transition-state theory on rev-vdW-DF2//r2SCAN+rVV10 gives the reaction [C4H9S]* + HfCpCl3 → Cl* + [C4H9S]Hf(C5H5)Cl2 (HfCpCl3 = trichloro(cyclopentadienyl)hafnium) at a full inhibitor layer of butanethiol (bound by BuSH → C4H9S* + ½ H2; 5.7 per nm²), less one molecule per cell, on clean (0001) surface of ruthenium (1.57 nm² cell, gas at 10 Pa) (remark: not checked against measurements; from a constrained structure, not a true saddle; with estimated vibrations) a log10 of the net rate per site in s⁻¹ at 150 °C, ignoring competing reactions of -17.0, a log10 of the net rate per site in s⁻¹ at 250 °C, ignoring competing reactions of -14.1 and a log10 of the net rate per site in s⁻¹ at 350 °C, ignoring competing reactions of -12.2.
transition-state theory on optB88-vdW//r2SCAN+rVV10 gives the reaction MoO2Br* + H2 → MoHO2* + HBr on hydroxylated monoclinic ZrO2(-111), with 4.5 bridging OH per nm², carrying the product of O-H* + MoO2Br2 → O-MoO2Br* + HBr (1.33 nm² cell, gas at 10 Pa) (remark: not checked against measurements; the adsorbed and transition states count from slightly different forms of the surface; the reference surface relaxed to a lower form) a log10 of the net rate per site in s⁻¹ at 150 °C, ignoring competing reactions of -16.1, a log10 of the net rate per site in s⁻¹ at 250 °C, ignoring competing reactions of -12.5, a log10 of the net rate per site in s⁻¹ at 350 °C, ignoring competing reactions of -10.1 and a log10 of the net rate per site in s⁻¹ at 450 °C, ignoring competing reactions of -8.3.
transition-state theory on ωB97M-V//r2SCAN+rVV10 predicts that the reaction Mo(CO)6 → MoC6O6(NH2)* (in which the surface's Si-N bond parts, with what it took from the surface in brackets) at a full inhibitor layer of octylphosphonic acid (bound by OctPO3H2 + NH2* → PC8H18O3* + NH3; 4.3 per nm²), less one molecule per cell, on a-Si₃N₄ slab terminated by NH₂ (4.3 nm⁻²) and NH (4.3 nm⁻²) (1.16 nm² cell, gas at 10 Pa) (remark: not checked against measurements; from a constrained structure, not a true saddle; its edge-sharing tetrahedra may be unusually reactive; one patch of a glass that a learned potential made; the final products' energy is unknown; the reference layer relaxed to a lower form; the slab has a lower form; with estimated vibrations) has a log10 of the net rate per site in s⁻¹ at 150 °C, ignoring competing reactions of -49.0, a log10 of the net rate per site in s⁻¹ at 250 °C, ignoring competing reactions of -39.7 and a log10 of the net rate per site in s⁻¹ at 350 °C, ignoring competing reactions of -33.3.
transition-state theory on optB88-vdW//r2SCAN+rVV10 gives the reaction [C4H10O3P]* + HfCl4 → Cl* + [C4H10O3P]HfCl3* at a full inhibitor layer of butylphosphonic acid (bound by BuPO3H2 → PC4H10O3* + ½ H2; 5.4 per nm²), less one molecule per cell, on clean (0001) surface of cobalt (1.47 nm² cell, gas at 10 Pa) (remark: not checked against measurements; from a constrained structure, not a true saddle; the product can fall back, so it assumes a further step that takes 1 s; the top may be a constrained point on the way into the layer; with estimated vibrations) a log10 of the net rate per site in s⁻¹ at 150 °C, ignoring competing reactions of -2.7, a log10 of the net rate per site in s⁻¹ at 250 °C, ignoring competing reactions of -2.6 and a log10 of the net rate per site in s⁻¹ at 350 °C, ignoring competing reactions of -3.9.
transition-state theory on optB88-vdW//r2SCAN+rVV10 gives the reaction O-H* + ZnEt2 → O-ZnEt* + C2H6 (ZnEt2 = diethylzinc) at a full inhibitor layer of (dimethylamino)trimethylsilane (bound by SiMe3(NMe2) + H* → SiC3H9* + C2H7N; 2.5 per nm²) on amorphous HfO2 with 6.7 OH per nm² (1.19 nm² cell, gas at 10 Pa) (remark: not checked against measurements; one patch of a glass that a learned potential made; with estimated vibrations) a log10 of the net rate per site in s⁻¹ at 150 °C, ignoring competing reactions of -1.2, a log10 of the net rate per site in s⁻¹ at 250 °C, ignoring competing reactions of -1.3 and a log10 of the net rate per site in s⁻¹ at 350 °C, ignoring competing reactions of -1.4.
transition-state theory on optB88-vdW//r2SCAN+rVV10 predicts that the reaction Ru(tmm)(CO)3 → Ru(tmm)(CO)2* + CO* (Ru(tmm)(CO)3 = tricarbonyl(trimethylenemethane)ruthenium) at a full inhibitor layer of 1,2-ethanedithiol (bound by ethanedithiol → C2H5S2* + ½ H2; 3.4 per nm²) on pristine TiN(100) (1.78 nm² cell, gas at 10 Pa) (remark: not checked against measurements; an unconfirmed saddle; its electronic state is in doubt; the product can fall back, so it assumes a further step that takes 1 s; the reference layer relaxed to a lower form; with estimated vibrations) has a log10 of the net rate per site in s⁻¹ at 150 °C, ignoring competing reactions of -15.9, a log10 of the net rate per site in s⁻¹ at 250 °C, ignoring competing reactions of -14.9 and a log10 of the net rate per site in s⁻¹ at 350 °C, ignoring competing reactions of -14.7.
transition-state theory on optB88-vdW//r2SCAN+rVV10 gives the reaction O-H* + MoCl5 → O-MoCl4* + HCl at a full inhibitor layer of octylphosphonic acid (bound by OctPO3H2 + OH* → PC8H18O3* + H2O; 4.1 per nm²), less one molecule per cell, on a-SiO₂ with an OH site density of 4.1 sites/nm² (1.45 nm² cell, gas at 10 Pa) (remark: not checked against measurements; an unconfirmed saddle; one patch of a glass that a learned potential made; the reference layer relaxed to a lower form; the separated products may be too high; the slab has a lower form; with estimated vibrations) a log10 of the net rate per site in s⁻¹ at 250 °C, ignoring competing reactions of -4.1, a log10 of the net rate per site in s⁻¹ at 400 °C, ignoring competing reactions of -3.5 and a log10 of the net rate per site in s⁻¹ at 550 °C, ignoring competing reactions of -3.0.
transition-state theory on optB88-vdW//r2SCAN+rVV10 predicts that the reaction Ru(tmm)(CO)3 → C7H5O3Ru* + H* (by C-H scission; Ru(tmm)(CO)3 = tricarbonyl(trimethylenemethane)ruthenium) at a full inhibitor layer of 3-hexyne (bound by hexyne → C6H9* + ½ H2; 3.0 per nm²) on clean (111) surface of platinum (1.67 nm² cell, gas at 10 Pa) (remark: not checked against measurements; an unconfirmed saddle; assumes that the H is carried off; with estimated vibrations) has a log10 of the net rate per site in s⁻¹ at 150 °C, ignoring competing reactions of -27.6, a log10 of the net rate per site in s⁻¹ at 250 °C, ignoring competing reactions of -22.7 and a log10 of the net rate per site in s⁻¹ at 350 °C, ignoring competing reactions of -19.4.
transition-state theory on r2SCAN+rVV10 predicts that the reaction Ru(EtCp)2 → C14H17Ru* + H* (by C-H scission; Ru(EtCp)2 = bis(ethylcyclopentadienyl)ruthenium) at a full inhibitor layer of butanethiol (bound by BuSH → C4H9S* + ½ H2; 6.5 per nm²) on pristine NiAl(110) (0.92 nm² cell, gas at 10 Pa) (remark: not checked against measurements; a surface atom is drawn up, over an unknown barrier; an inhibitor lifts off the surface, over an unknown barrier; crowded by its periodic images; from a constrained structure, not a true saddle; includes a rearrangement of the surface; its electronic state is in doubt; the final products' energy is unknown; with estimated vibrations) has a log10 of the net rate per site in s⁻¹ at 150 °C, ignoring competing reactions of -33.7, a log10 of the net rate per site in s⁻¹ at 250 °C, ignoring competing reactions of -27.3 and a log10 of the net rate per site in s⁻¹ at 350 °C, ignoring competing reactions of -23.0.
transition-state theory on r2SCAN+rVV10 predicts that the reaction O-H* + SiCl4 → O-SiCl3* + HCl on a-Al₂O₃ with an OH site density of 7.2 sites/nm² (1.11 nm² cell, gas at 10 Pa) (remark: this method missed its lab check on sticking probabilities; a lower path may exist; an adduct forms first, over the path's highest saddle; includes a surface proton's move; one patch of a glass that a learned potential made; other bonds change too; the slab has a lower form) has a log10 of the net rate per site in s⁻¹ at 150 °C, ignoring competing reactions of 3.8, a log10 of the net rate per site in s⁻¹ at 250 °C, ignoring competing reactions of 3.2, a log10 of the net rate per site in s⁻¹ at 350 °C, ignoring competing reactions of 2.7 and a log10 of the net rate per site in s⁻¹ at 450 °C, ignoring competing reactions of 2.3.
transition-state theory on optB88-vdW//r2SCAN+rVV10 predicts that the reaction MoCl5 → MoCl4* + Cl* at a full inhibitor layer of aniline (bound by aniline → C6H6N* + ½ H2; 2.7 per nm²) on clean (110) surface of tungsten (1.48 nm² cell, gas at 10 Pa) (remark: not checked against measurements; from a constrained structure, not a true saddle; its electronic state is in doubt; other bonds change too; the inhibitors move aside, over an unknown barrier; the product can fall back, so it assumes a further step that takes 1 s; with estimated vibrations) has a log10 of the net rate per site in s⁻¹ at 250 °C, ignoring competing reactions of -1.0, a log10 of the net rate per site in s⁻¹ at 400 °C, ignoring competing reactions of -0.6 and a log10 of the net rate per site in s⁻¹ at 550 °C, ignoring competing reactions of -0.3.
transition-state theory on rev-vdW-DF2//r2SCAN+rVV10 predicts that the reaction MoO2Cl2 → MoOCl2* + O* at a full inhibitor layer of butanethiol (bound by BuSH → C4H9S* + H*; 4.4 per nm²), less one molecule per cell, on clean NiSi(010) (Pnma setting, b the shortest axis) (1.13 nm² cell, gas at 10 Pa) (remark: not checked against measurements; from a constrained structure, not a true saddle; the rate leaves out the wait in a deeper state, so may be far too fast; the reference layer relaxed to a lower form; the slab has a lower form; the top may be a constrained point on the way into the layer; with estimated vibrations) has a log10 of the net rate per site in s⁻¹ at 250 °C, ignoring competing reactions of -0.3, a log10 of the net rate per site in s⁻¹ at 400 °C, ignoring competing reactions of -1.2 and a log10 of the net rate per site in s⁻¹ at 550 °C, ignoring competing reactions of -3.5.